Computed values

Calculations on Ga8Sb7P (P3m1) with r²SCAN+D3(BJ) (remark: doubtful: it includes the strain energy of another functional's geometry) yield a ΔE_mix vs. P63mc GaP and P63mc GaSb of 24.32 meV/atom. With HISS, we obtain for the (11-20) surface plane of NaTl2CrCl6 (P-3m1) (thickness t = 10.3 Å) a computed energy band gap of 4.49 eV. With r²SCAN, we obtain for the (10-10) surface plane of Ru2Ir (P-3m1) (thickness t = 4.7 Å) a γ_surf of 2.86 J m-2. With r²SCAN, we obtain for BaCa2PSb (P4mm) a V/N of 38.4 Å3/atom. Calculations on NiIn2 (Fm-3m) with r²SCAN yield a V/N of 19.5 Å3/atom. Calculations on a Bi-for-Sn substitution (BiSn) in Pd3Sn2S2 (I2_13) (1 out of 8) with PET-OMat-S (machine-learned potential) yield a substitution energy of 0.31 eV. With DFT-LDA, we obtain for Ga3NPAs (P3m1) a computed highest occupied to lowest unoccupied eigenvalue gap of 0.000 eV. With GGA-PBEsol, we obtain for a Hf-for-Ta substitution (HfTa) in TaW2Mo (P4/mmm) (1 out of 8) a substitution energy of 0.42 eV.